1. α-cristobalite SiO2(101) with 4.9 single silanols per nm², C atom (in C8H13HfO; bonded to H, 2 C and Hf; one of 4 alike) of the adsorbed product of the step O-H* + Hf(MeCp)2Me(OMe) → O-Hf(MeCp)Me(OMe)* + MeCpH, coverage 0.61 per nm²: r2SCAN ΔSCF on r2SCAN+rVV10 geometries (remark: not checked against measurements; the product may have lower forms) core-level C 1s binding-energy shift (relative to C bonded to H, 2 C and Hf in gaseous Hf(MeCp)2Me(OMe), a mean over 4 such atoms) 0.29 eV, initial-state part of the C 1s shift (relative to C bonded to H, 2 C and Hf in gaseous Hf(MeCp)2Me(OMe), a mean over 4 such atoms) 0.72 eV, final-state (screening) part of the C 1s shift (relative to C bonded to H, 2 C and Hf in gaseous Hf(MeCp)2Me(OMe), a mean over 4 such atoms) -0.43 eV
2. Al₂O₃(11̄02) (α phase, clean surface), C atom (in C2H3O2; bonded to 3 H and C) of reacted acetic acid (split into C2H3O2 (on Al) and H (on O)), coverage 0.82 per nm²: PBEsol ΔSCF on r2SCAN+rVV10 geometries (remark: not checked against measurements; other products may be lower) C 1s binding energy minus that of C bonded to 3 H and C in gaseous AcOH -0.76 eV
3. HfO₂(001) (monoclinic, clean surface), C atom (in C4F4; bonded to F and C, and to O of the surface) of reacted hexafluorobutadiene (split into C4F4 (on Hf and O) and 2 × F (on Hf)), coverage 0.95 per nm²: r2SCAN ΔSCF on r2SCAN+rVV10 geometries (remark: not checked against measurements; the surface is metastable, as it has a lower form; other products may be lower; less sure, as electrons probably drifted into a level that the hole pulls down) C 1s binding energy minus that of C bonded to 2 F and C in gaseous C₄F₆ -0.38 eV, C 1s final-state shift vs. C with 2 F and one C as nearest neighbors in C₄F₆ vapor -1.65 eV